{"formula": "NiSO", "sg": "R3m, #160", "case": "sheet, 1 layer", "xc": "DFT-HSE06", "remark": "doubtful", "valence band maximum below the vacuum level [eV]": 6.33}